| Compound | Symmetry | Method | V/N [Å^3/atom] |
|---|---|---|---|
| LiCoSc2 | Fm-3m | DFT (LDA) | 15.2 |